amorphous InGaZnO_x (In/Ga/Zn molar ratio 1/1/4), 12 In atoms, defect-free, quenched sample 4 by r2SCAN meta-GGA (remark: not checked against measurements; a learned potential made the glass) → mean In 1s core-level binding-energy shift in the initial-state approximation for the 5 sites bonded to 5 O, with respect to the mean of all In sites -0.07 eV, mean In 1s core-level binding-energy shift in the initial-state approximation for the 7 sites bonded to 6 O, with respect to the mean of all In sites 0.05 eV
gaseous TaCl4(StBu) by PBE0-D3(BJ) → molecular dipole moment 3.65 D, highest occupied molecular orbital eigenvalue, ε_HOMO -7.98 eV, calculated HOMO-LUMO energy gap 4.47 eV, zero-point correction 338.8 kJ mol⁻¹, S°_298 524 J/(mol K), strongest IR band position (harmonic) 363 cm^-1
a free-standing (001) film of 2 cation layers cut from monoclinic (P21/c) Hf0.5Zr0.5O2, Hf and Zr in alternate planes, with 2 × (O replaced by 2 F) on each face per 27 Å² cell by r2SCAN+rVV10 (remark: not checked against measurements) → surface energy γ (mean of both faces, relative to the crystal and free HF and H2O at 0 K) -1.0 J m⁻², E − E_ref (ref.: bulk monoclinic P21/c with isolated HF and H2O at 0 K) -818.5 meV per cation, ΔE_bulk of the parent phase relative to the m-phase (P21/c) 0.4 meV per cation, ΔE per O → 2 F exchange vs. the bare slab (HF in, H2O out, negative if favorable) -2.580 eV, magnitude of the vacuum-level step across the film 0.11 eV, ionisation energy change ΔIE from the bare film (bulk band-edge reference, two-face average) 2.42 eV
NiAl (Pm-3m), interstitial N, another low site, N next to 2 Al and 4 Ni, 1.43 Å from the nearest ideal Al site by r2SCAN+rVV10 on rescaled r2SCAN geometries (remark: not checked against measurements) → energy above the r2SCAN ground-state configuration (N coordinated by 2 Ni and 4 Al, ZPE not included) 0.10 eV
Ir (Fm-3m, cubic), under a constant hydrostatic pressure of 4 GPa, in tension along [100], other stresses relaxed, stress and strain counted from the hydrostatic state by r2SCAN meta-GGA (remark: past the first instability in r2SCAN) → ε_trans (⊥ load, ⊥ [010]) at ε_axial = +12.5% -2.8 %, ε_trans (⊥ load, ⊥ [010]) at ε_axial = +15% -3.4 %, ε_trans (⊥ load, ⊥ [010]) at ε_axial = +17.5% -3.9 %, ε_trans (⊥ load, ⊥ [010]) at ε_axial = +20% -4.3 %, ε_trans (⊥ load, ⊥ [010]) at ε_axial = +22.5% -4.8 %, ε_trans (⊥ load, ⊥ [010]) at ε_axial = +25% -5.2 %
wurtzite GaN (P63mc), Au on Ga's site, in its lowest form at each charge by HSE06 hybrid DFT (remark: a doubtful electronic state; it may have changed its form; not checked against measurements) → thermodynamic transition level ε(0/-1) relative to the valence band maximum under -2% biaxial strain in the (001) plane 1.602 eV
perovskite cell of 4 SrTiO3 units with 1 of its strontium atoms replaced by barium, (110) film at 0% biaxial strain, space group Pm, pseudocubic axes a ≤ b by PBEsol on r2SCAN+rVV10 geometries (remark: not checked against measurements; for one orientation of the dopants) → average Born effective charge of Ti along the a axis 6.92 e, site-averaged b-axis Born effective charge of titanium 6.92 e, average dynamical effective charge of titanium in the c direction 6.98 e, average Born effective charge of O along the a axis -3.18 e, site-averaged b-axis Born effective charge of oxygen -3.18 e, average dynamical effective charge of oxygen in the c direction -3.20 e
CH3C(CH2)CH2/θ-CuAl2(001) (Al-terminated) by rev-vdW-DF2 → Bader charge on the adsorbate (net) -1.98 e, work function change upon adsorption at one adsorbate per 1.46 nm² 0.08 eV, highest harmonic vibrational frequency of the adsorbate 2972 cm^-1
gaseous Rh(EtCp)(cod), name: (1,5-cyclooctadiene)(ethylcyclopentadienyl)rhodium by B2GP-PLYP-D3(BJ)//ωB97X-D3(BJ) (remark: not checked against measurements) → vertical ionization energy 6.87 eV, adiabatic ionisation energy 6.59 eV
polar orthorhombic (Pca21) Hf0.75Zr0.25O2, stress-free, one quasi-random Hf24Zr8O64 cell by DFT (PBEsol) → a-axis length 5.235 Å, b 5.026 Å, c-axis lattice parameter 5.049 Å
β-Ga2O3 (C2/m), Sr on Ga's site, charge -1, on the Ga site with 6 O at 1.94 to 2.07 Å by r2SCAN meta-GGA → q_Bader(Ga) at 3.3 Å from the defect centre (mean of 2 atoms, higher-valued of 2 distinct sets there) 1.99 e, QTAIM charge of a single Ga atom 3.4 Å away from the defect centre 1.91 e
gaseous SiH2(OiPr), name: dihydrido(isopropoxo)silicon by ωB97M-V without VV10//ωB97X-D3(BJ) → electric dipole moment 1.44 D
(001) SnF4 surface, reaction Sn(acac)* + F* + Hacac(g) → Sn(acac)2* + HF(g) at a top Sn atom (originally bonded to 6 F), 1.65 nm² cell by r2SCAN+rVV10 (remark: not checked against measurements) → reaction energy ΔE for taking up the ligand 0.12 eV
Si (Fd-3m), ordered alloy with Ti on 1 of 16 Si sites, neutral Si15Ti cell of symmetry F-43m, in shear on (111) along [11-2], other stresses relaxed by DFT (PBEsol) → shear stress based on instantaneous area at a shear strain γ of 1.4% 0.48 GPa, shear stress based on instantaneous area at a shear strain γ of 3.5% 1.18 GPa, shear stress based on instantaneous area at a shear strain γ of 7% 2.25 GPa, shear stress based on instantaneous area at a shear strain γ of 10.5% 3.16 GPa
amorphous InGaZnO_x (In/Ga/Zn molar ratio 2/1/1), Zn atom (bonded to 4 O at 1.89 to 2.04 Å) (the lower in coupling of 2 such), defect-free, quenched sample 7 by r2SCAN meta-GGA (remark: such values missed their lab check; a learned potential made the glass) → ⁶⁷Zn NMR quadrupolar coupling parameter C_Q -23.7 MHz, ηQ 0.47
pristine CoSi2(111) terminated by a complete Si–Co–Si triple layer, C atom (bonded to 2 F and C, and to Si of the surface; one of 2 alike) of intact adsorbed hexafluorobutadiene, coverage 0.91 per nm² by r2SCAN+rVV10 (remark: at best metastable, as a reacted form is lower) → r(C-F) 1.37 Å, r(C-C) 1.50 Å, bond length between adsorbate C and surface Si 1.99 Å, perpendicular height above the outermost heavy atom of the adsorbate-free substrate 1.9 Å
e + MoS3 → S + MoS2+ + 2e (dissociative ionization, gas phase) by B2GP-PLYP-D3(BJ)//ωB97X-D3(BJ) (remark: not checked against measurements; the double hybrid and the other functionals disagree; spin-contaminated) → thermochemical threshold at 0 K 13.17 eV
(001)-oriented m-ZrO2 (P21/c) between two molybdenum (110) electrodes shorted to each other, 8 cation planes thick, clamped to the polar phase's lattice, twofold axis a along the polar phase's long axis, bcc Mo strained to fit the film, abrupt single-domain model by r2SCAN+rVV10 (remark: not checked against measurements) → total energy referenced to the corresponding polar-phase capacitor -7 meV per formula unit, part of the energy relative to the polar capacitor that comes from the two interfaces and the field 0.22 J/m²
zincblende Ge0.5Si0.5 (F-43m, cubic), B_i center, ordered model, charge +1, no free-carrier scattering, 1e20 defects/cm³ by PBEsol (partly with r2SCAN force constants) + T-matrix and Boltzmann transport (remark: the same calculation in r2SCAN missed its lab check on dopants that give free carriers; from a small supercell, whose images affect the defect strongly; the real, disordered material conducts heat much less well) → κph at T = 200 K 106 W/m·K, κph at T = 400 K 53.3 W/m·K, κph at T = 600 K 36.0 W/m·K
reaction FeCl2(CO)4⁺(g) → FeCl(CO)4(g) + Cl⁺(g) by ωB97M-V//ωB97X-D3(BJ) (remark: not checked against measurements; far from the other functionals; the double hybrid and the other functionals disagree) → dissociation energy at 0 K 6.79 eV
a-MoO3 surface (4.1 OH nm⁻²) representing the native oxide of molybdenum, reaction [C2H5O]* + MoCl5 → Cl* + [C2H5O]MoCl4 at a full inhibitor layer of ethanol (bound by EtOH + OH* → C2H5O* + H2O; 3.4 per nm²), less one molecule per cell,, 1.46 nm² cell, gas at 10 Pa by transition-state theory on rev-vdW-DF2//r2SCAN+rVV10 (remark: not checked against measurements; one patch of a glass that a learned potential made; with estimated vibrations) → log10[k(400 °C)/s⁻¹] for the adsorbed precursor state reacting 6.7
6-atom Cu cluster on the Rh(111) surface, lowest form found, unreacted with the surface by r2SCAN+rVV10 (remark: this method missed its lab check; the slab's magnetism may be an artefact) → island binding energy per atom with respect to well-separated adatoms (> 0 if bound) 0.43 eV, single-atom removal energy, referenced to an isolated adatom on the surface 0.63 eV, formation energy per atom relative to the bulk metal 0.26 eV, cluster binding energy per atom with respect to atoms in vacuum (> 0 if bound) 3.88 eV, ΔE of fission into supported clusters of size 4 and 2 0.97 eV, ΔE of fission into supported clusters of size 3 and 3 0.89 eV
an isolated pair of neutral Fe and Sr atoms, lowest electronic state found, classical scattering by the repulsive part of the potential, Sr striking Fe at rest, by laboratory energy by scalar-relativistic r2SCAN (remark: not checked against measurements) → nuclear stopping cross section at 257 eV 447 eV Å², nuclear stopping cross section at 771 eV 861 eV Å², nuclear stopping cross section at 2569 eV 1620 eV Å², nuclear stopping cross section at 7707 eV 2480 eV Å²
amorphous In-Ga-Zn oxide (In:Ga:Zn = 1:3:2), O atom (neighbours Ga at 1.83 Å (which has 4 O), Zn at 1.98 Å (4 O), Zn at 2.15 Å (4 O); 2.41 Å from the defect) at interstitial H (charge 0; as H on metal; nearest metals Zn at 1.7 Å, Zn at 1.9 Å, Zn at 2.7 Å, In at 2.8 Å and Zn at 2.8 Å) by HSE06 on r2SCAN geometries (remark: a learned potential made the glass; this form is never the stable one in HSE06) → s contribution to the local spin moment in the PAW sphere 0.006 electrons, p-projected spin density integrated over the atomic PAW sphere 0.096 electrons
hydrogen interstitial in low-density a-InGaZnO4 with a density of 5.53 g cm⁻³, charge +1, as a hydroxyl whose O is bonded to Zn at 2.05 Å, In at 2.16 Å, In at 2.57 Å, with the next O 2.24 Å from H by r2SCAN meta-GGA (remark: a learned potential made the glass; this method's wavenumbers just missed their lab check) → ν_O-H (harmonic) 3716 cm^-1, d(O–H) 0.968 Å, Bader atomic charge of H 0.57 e
NH2/NH-terminated β-Si3N4(0001) with 6.0 NH2 nm⁻² and 6.0 NH nm⁻², Zn atom (bonded to 2 C, and to N of the surface) of intact adsorbed ZnMe2, coverage 0.67 per nm² by r2SCAN ΔSCF on r2SCAN+rVV10 geometries (remark: not checked against measurements) → core-level Zn 2p3/2 binding-energy shift (relative to Zn bonded to 2 C in gaseous ZnMe2) -3.21 eV, initial-state part of the Zn 2p3/2 shift (relative to Zn bonded to 2 C in gaseous ZnMe2) -1.96 eV, final-state (screening) part of the Zn 2p3/2 shift (relative to Zn bonded to 2 C in gaseous ZnMe2) -1.25 eV
gaseous NiH(dmap)⁻, anion of: (1-dimethylamino-2-propoxo)hydridonickel by ωB97M-V//ωB97X-D3(BJ) → spin multiplicity of the ground state 2
stack of MoS2, MoS2 and WS2 (bottom to top) in AbA CaC BcB stacking, sites lettered from the bottom, anions in capitals, strained to a common lattice by HSE06 on r2SCAN+rVV10 geometries (remark: not checked against measurements) → calculated band-gap energy 1.6 eV
monoclinic (P21/c) HfO2 with Lu on 12.5% of the cation sites and compensating vacancies on 3.12% of the O sites, stress-free, one quasi-random Hf28Lu4O62 cell by r2SCAN meta-GGA (remark: not checked against measurements) → energy difference from the polar Pca2_1 phase, E − E(Pca2_1) -43.6 meV per formula unit
(110) face of bare tungsten, ordered monolayer of the phosphonic acid C11H25O4P (R-PO(OH)2 → RPO3H* + ½ H2, R = 11-hydroxyundecyl), 4.72 molecules per nm², 1 per cell by optB88-vdW on rev-vdW-DF2 geometries (remark: this kind of calculation missed its lab check; such changes were mostly too negative; noisy by about 0.05 eV) → WF shift vs. uncoated substrate -3.47 eV
cuprite Cu2O, Mo_Cu center, in the growth that favours it most, with chemical potentials relative to the elements of -3.67 eV for Mo and 0 eV for Cu by r2SCAN with HSE06 band edges (remark: not converged with the cell's size; the defect may not keep this charge in a larger cell; an unsure finite-size correction; not checked against measurements) → formation energy E_f of the defect with charge +3 for a Fermi level at the top of the valence band 4.31 eV
Co (Fm-3m, cubic), interstitial O-O pair, 108-site supercell, 4.30 Å apart, sharing no host neighbours, each O beside 6 Co, parallel moments by r2SCAN meta-GGA → change in relaxation volume upon pair formation 0.1 Å3, maximum host-atom displacement 0.18 Å, q_Bader(O) -1.16 e, minimum O-Co distance 1.92 Å